Simulation summary

According to HSE06 ΔSCF on r²SCAN+rVV10 geometries, a C atom (in C7H6O; bonded to H, O and C, and to O of the surface) of reacted benzaldehyde (inserted into a surface Si-O bond) on non-crystalline SiO2 carrying 4.1 OH per nm² of surface (areal coverage of 0.69 per square nanometer) (remark: not checked against measurements; one small patch, and a learned potential made the glass; the surface is metastable, as it has a lower form; other products may be lower) has a core-level C 1s binding-energy shift (relative to C bonded to H, O and C in gaseous benzaldehyde) of 0.95 eV.
According to HSE06-D3(BJ)//r²SCAN+rVV10, the reaction Ge-H* + SiH3Me → Ge-SiH2Me* + H2 (SiH3Me = methylsilane) on H/Si0.5Ge0.5(100)-(2×1) (two H per dimer, one on each atom) (cell footprint 1.22 nm²) (remark: not checked against measurements; one random arrangement of the alloy) has an energy of the adsorbed products relative to the separated reactants of -0.49 eV, a reaction energy including product desorption, relative to the separated reactants of -0.44 eV and a desorption energy E_des of the gas-phase product of 0.05 eV.
According to r²SCAN+rVV10, perovskite SrTiO3 with 1 Sr replaced by Y and 1 Ti by Al in a supercell of 8 formula units (one SQS supercell relaxed to zero stress, P1 symmetry, pseudocubic a ≤ b ≤ c) (remark: not checked against measurements; omits the quantum motion that keeps real SrTiO3 non-polar; includes local shifts around the defects) has an average Ti polar off-centering along a of 0.013 Å, a mean Ti polar displacement along the b axis of 0.032 Å and a mean polar displacement Δ_Ti along c of 0.046 Å.
According to ωB97X-D3(BJ), the transition state of the gas-phase protolysis InCl3 + HI → InCl2I + HCl (singlet path) has an interatomic distance R(In-Cl) of the cleaving bond of 2.44 Å, a Mayer bond order of the breaking In–Cl bond of 0.68, an interatomic distance R(H-I) of the cleaving bond of 1.79 Å, a Mayer bond order of the breaking H–I bond of 0.62, a distance between the In and I atoms of the bond being made of 2.80 Å and a Mayer bond order (MBO) of the In–I bond being formed of 0.59.
At the r²SCAN+rVV10//rev-vdW-DF2 level, the elementary step NH2* → NH* + H* at the Al/Ir-terminated (110) surface of IrAl (remark: the same calculation in rev-vdW-DF2 missed its lab check) shows an Ea from the adsorbed reactant of 1.04 eV.
According to CCSD(T)//PBE0-D3(BJ), the gas-phase reaction Zr(OMe)3(OiPr) → Zr(OH)(OMe)3 + propene (remark: not checked against measurements) has a single-step enthalpy barrier at 298 K of 271.8 kJ mol⁻¹.
At the r²SCAN-D4//ωB97X-D3(BJ) level, the exchange reaction WF6(g) + SiH(CH3)3(g) → WHF5(g) + SiF(CH3)3(g) (remark: not checked against measurements) shows an enthalpy of reaction at 298 K of 29.7 kJ mol⁻¹.
According to transition-state theory on RPBE//r²SCAN+rVV10, the reaction Ge2H6(g) → Ge2H5* + H* (dissociative adsorption) at neighbouring atoms of two dimers in one row (bare Si and bare Si) on Si(001)-(2×1):H surface, apart from the reacting sites (cell cross-section 2.36 nm² parallel to the surface) (remark: r2SCAN+rVV10 missed its lab check on barriers; the saddle may be that of another motion) has a log10 of the gas-surface reaction rate in s⁻¹ per free site at a reactant gas pressure of 1 Torr and 400 °C of 0.8, a log10 of the gas-surface reaction rate in s⁻¹ per free site at a reactant gas pressure of 1 Torr and 600 °C of 1.0, a log10 of the gas-surface reaction rate in s⁻¹ per free site at a reactant gas pressure of 1 Torr and 800 °C of 1.1 and a log10 of the gas-surface reaction rate in s⁻¹ per free site at a reactant gas pressure of 1 Torr and 1000 °C of 1.3.
At the HSE06 on r²SCAN geometries level, an O atom (neighbours Ga at 1.83 Å (which has 3 O), Zn at 1.97 Å (4 O), Ga at 2.11 Å (5 O); 2.0 Å from the defect) at an O vacancy holding one H (charge 0; as H on metal; the missing O was bonded to 2 Ga and 2 Zn; nearest metals Zn at 1.9 Å, Zn at 2.0 Å, Ga at 2.4 Å, Ga at 2.4 Å and Zn at 3.1 Å) in amorphous Ga-Zn-O with Ga:Zn = 1:1 (remark: a learned potential made the glass; this form is never the stable one in HSE06) shows a s-projected atomic spin population (PAW sphere) of 0.011 electrons and a p component of the local spin magnetization in the PAW sphere of 0.112 electrons.
According to LAK on r²SCAN geometries, an In atom (bonded to 5 O; 3.41 Å from the defect) at interstitial H (charge -1; as H on metal; nearest metals Ga at 1.7 Å, In at 1.9 Å, Zn at 2.2 Å, Ga at 3.0 Å and In at 3.4 Å) in amorphous In-Ga-Zn oxide (In:Ga:Zn = 3:1:2) (remark: such values missed their lab check, which had only other elements; a learned potential made the glass; the structure isn't a minimum in HSE06; usually not the lowest form at this charge; the sign means little, as η is near 1) has a C_Q(¹¹⁵In) of 185 MHz.
At the RPBE + harmonic transition-state theory on rescaled rev-vdW-DF2 geometries and vibrations level, outward hopping of atomic H at the Cu(111) facet (2.0 H atoms/nm², from the most stable subsurface site within 2.15 Å of the surface to the most stable surface site, tunneling neglected) shows a log₁₀(k/s⁻¹) at 200 °C of 12.2, a log₁₀(k/s⁻¹) at 300 °C of 12.4 and a log₁₀(k/s⁻¹) at 400 °C of 12.4.
At the optB88-vdW//rev-vdW-DF2 level, CH3NH* → CH2NH* + H* on the Si-terminated Mo5Si3(110) surface (remark: not checked against measurements) shows an energy change of the surface reaction, each species adsorbed on its own of 0.06 eV.
At the r²SCAN+rVV10 level, 2-atom Ir nucleus on a W(110) substrate (most stable cluster geometry obtained, surface reaction not included) (remark: this method missed its lab check) shows an energy gain per atom on clustering of isolated adatoms (positive if clustering is favourable) of 0.01 eV, a binding energy of one atom to the rest of the adsorbed cluster, relative to an isolated adatom (positive if bound) of 0.01 eV, an E/atom above the bulk metal of -0.19 eV and a cohesive energy per atom of the adsorbed cluster, including its bonding to the surface, vs. free atoms (positive = bound) of 7.76 eV.
At the rev-vdW-DF2//r²SCAN+rVV10 level, H2O on an initially clean (110) surface of GaAs (intact molecule, surface coverage 0.74 nm^-2) (remark: the same calculation in r2SCAN+rVV10 missed its lab check) shows a ΔE_ads (negative means binding) of -0.80 eV.
At the RPBE on rescaled rev-vdW-DF2 geometries level, one Sc atom filling a single Ni vacancy 0.2 Å beneath the Al/Ni-terminated (110) facet of NiAl (Sc moves off-site on relaxation) (remark: the same calculation in rev-vdW-DF2 missed its lab check on pure metals) shows a Sc-on-Ni substitutional formation energy E_form with chemical potentials from the elemental solids (Ni ferromagnetic) of 0.40 eV and an energy of the impurity at this site relative to the same kind of site 4.2 Å deep (negative means more stable here) of -1.47 eV.
According to PW6B95-D3(BJ)//ωB97X-D3(BJ), the gas-phase reaction HfI4 + HOSiH2OSiH2OH → Hf(OSiH2OSiH2OH)I3 + HI (path: proton relay through the neighboring OH; second reactant: a molecular model of a pair of neighbouring silanols; surface modeled: silica) (remark: not checked against measurements; the direct proton transfer may be lower) has an enthalpy of the singlet transition state for step 1 of 2 relative to the separated reactants at 298 K of -23.1 kJ mol⁻¹.
At the DFT-HSE06 level, wurtzite Zn0.67Mg0.33O:Sn with 2.08% cation-site substitution and 2.08% of cation sites vacant for charge compensation (zero stress, one Zn30Mg16SnO48 special quasirandom structure (SQS)) (remark: the same calculation in r2SCAN+rVV10 missed its lab check) shows an in-plane optical dielectric constant (perpendicular to c) of 3.32 and a high-frequency dielectric constant parallel to the c axis of 3.40.
According to LC-ωPBE-D3(BJ)/SMD//B3LYP-D4 with no outer waters, the aqueous equilibrium [Sc(H2O)7]³⁺ + NH2OH ⇌ [Sc(NH2OH)(H2O)6]³⁺ + H2O (ligand, in any protonation state: hydroxylamine) (remark: the same calculation in ωB97M-V/SMD missed its lab check; the method's mean absolute error on like measurements is 8.8 log units) has a log K for binding at 25 °C of 5.0.
At the DFT-r2SCAN level, polar orthorhombic (Pca21) HfO2 with Si on 6.25% of the cation sites (clamped to the polar phase's (001) plane at -1% biaxial strain, in its own lowest orientation, one quasi-random Hf30Si2O64 cell) (remark: not checked against measurements) shows a pseudocubic lattice parameter, shortest axis of 4.947 Å, a middle pseudocubic lattice parameter of 5.060 Å and a longest cell edge in the pseudocubic setting of 5.245 Å.
According to scalar-relativistic ωB97M-V, a neutral Cs atom interacting with a neutral La atom in vacuum (lowest electronic state found, unrestricted calculation) (remark: unlike r2SCAN's) has a net unpaired electron count at an internuclear distance of 0.35 Å of 2, a net unpaired electron count at an internuclear distance of 0.45 Å of 0.00, a net unpaired electron count at an internuclear distance of 0.7 Å of 2, a net unpaired electron count at an internuclear distance of 1.3 Å of 2, a net unpaired electron count at an internuclear distance of 1.6 Å of 2 and a net unpaired electron count at an internuclear distance of 1.8 Å of 2.
According to r²SCAN+rVV10, the 180° ferroelectric domain wall on (100) in tetragonal PbTiO3 (equibiaxial strain of +1% transverse to the polar axis) (remark: not checked against measurements) has a domain wall energy of 165.6 mJ/m², an Ea for one-step motion of the whole domain wall, per unit area of 71.5 mJ/m², a polarization change across the domain wall of 177.4 μC/cm², an expansion across the domain wall of -1 pm and a largest Bloch-like polar displacement in the wall of 0.260 Å.
At the r²SCAN+rVV10//rev-vdW-DF2 level, CCO adsorbed on the Rh(211) surface precovered with 16.9 × 10^14 O atoms/cm² (1.07 nm² of surface per periodic cell) (remark: the same calculation in rev-vdW-DF2 missed its lab check on clean surfaces; the surface itself rearranges; the layer rearranges into a lower form than its reference; may include a further rebuilding of the surface; the layer is metastable; the slab's lower magnetic state isn't used) shows a ΔE_form with CH4, H2O and H2 gases as the energy reference of 3.75 eV and a ΔΔE_ads vs. clean surface (positive = weaker binding) of 1.04 eV.
According to RPBE-D3//r²SCAN+rVV10, Al(NMe2)3 adsorbed on amorphous HfO2 with 6.7 OH per nm² (intact molecule, surface coverage 0.84 nm^-2) (remark: not checked against measurements; one small patch, and a learned potential made the glass; counts from the monomer, though the vapour can be largely dimers; at best metastable, as a reacted form is lower in r2SCAN+rVV10) has a ΔE_ads (negative means binding) of -2.12 eV.
At the ωB97X-D3(BJ) level, gaseous SnCl2I2⁺ (doublet, cation of: dichlorodiiodotin) shows a stockholder (Hirshfeld) charge on Sn of 0.54 e, a q_Hirshfeld per Cl atom of -0.04 e, a q_Hirshfeld per I atom of 0.27 e, a Hirshfeld spin density on Sn of 0.01, a Hirshfeld atomic spin population of each Cl of 0.00 and a Hirshfeld atomic spin population of each I of 0.50.
At the transition-state theory on ωB97M(2)//PBE0-D3(BJ) level, the gas-phase reaction Se(OiPr)2 → Se(OH)(OiPr) + propene (remark: not checked against measurements) shows a base-10 logarithm of the high-pressure limiting rate constant (in s⁻¹) at 200 °C of -12.5, a base-10 logarithm of the high-pressure limiting rate constant (in s⁻¹) at 300 °C of -7.8 and a base-10 logarithm of the high-pressure limiting rate constant (in s⁻¹) at 400 °C of -4.6.
According to PBEsol (partly with r²SCAN force constants) + T-matrix and Boltzmann transport, substitutional lanthanum on the boron site in zinc blende boron phosphide (neutral, La relaxed off-center, defect concentration 1 × 10²⁰ cm⁻³) (remark: the same calculation in r2SCAN missed its lab check; from a small supercell, whose images affect the defect strongly; the force constants are rough) has a κ_lat at 300 K with boundary scattering (L = 20 nm) of 23.5 W/(m K), a κ_lat at 300 K with boundary scattering (L = 100 nm) of 46.2 W/(m K) and a κ_lat at 300 K with boundary scattering (L = 1000 nm) of 65.4 W/(m K).
According to RPBE//r²SCAN+rVV10, the reaction Al* + 3 CF3COOH(g) → Al vacancy holding 3 H + Al(CF3COO)3(g) at a top Al atom (originally bonded to 3 O) on clean amorphous Al2O3 surface (simulation cell with a 1.11 nm² cross-section parallel to the surface) (remark: r2SCAN+rVV10 missed its lab check on which materials etch; one patch of a glass that a learned potential made) has an energy change of the overall reaction per etched atom of -1.94 eV.
At the DFT-r2SCAN level, ordinary Hf–O bond in the vicinity of the interface of amorphous HfO2 on amorphous InGaZnO4 (1.5 Å into the amorphous HfO2 from interface 2, total charge 0, reaction: Hf-O + H2 → Hf-H + H-O) (remark: one path at one site in one model; not checked against measurements) shows a ΔE_rxn of 0.39 eV.
According to DFT-r2SCAN, an O atom (bonded to 1 In, 1 Ga and 1 Zn; 3.14 Å from the defect) at an O vacancy holding one H (charge -1; as H on metal; the missing O was bonded to 2 Ga and 1 Zn; nearest metals Ga at 1.6 Å, Zn at 1.7 Å, Ga at 2.1 Å, Ga at 3.1 Å and Zn at 3.5 Å) in amorphous InGaZnO4 cooled from the melt at 3 K/ps (remark: such values missed their lab check; a learned potential made the glass; it may ionize in a larger cell; metals trap two of the electrons, and in HSE06 such forms are almost never as stable as charge +1) has a ¹⁷O QCC (C_Q) of -3.28 MHz and an electric field gradient asymmetry parameter of 0.89.
At the optB88-vdW//r²SCAN+rVV10 level, the reaction [C4H7O]* + MoCl5 → Cl* + [C4H7O]MoCl4* at a full inhibitor layer of butanal (bound by butanal → C4H7O* + ½ H2; 5.9 per nm²) on bare Mo(110) surface (cell footprint 1.54 nm²) (remark: not checked against measurements) shows an energy of the adsorbed products relative to the separated reactants of 0.06 eV.
According to B2GP-PLYP-D3(BJ)//ωB97X-D3(BJ), the gas-phase dissociative electron attachment e⁻ + PhEt → CH2Ph + CH3⁻ (parent molecule: ethylbenzene) (remark: not checked against measurements; spin-contaminated) has a thermodynamic threshold energy at 0 K of 3.40 eV.
According to PBE0-D3(BJ)//ωB97X-D3(BJ), the gas-phase dissociative ionization e⁻ + ZrEtCl3 → ZrEtCl2⁺ + Cl + 2 e⁻ (remark: not checked against measurements) has a thermodynamic threshold energy at 0 K of 11.78 eV.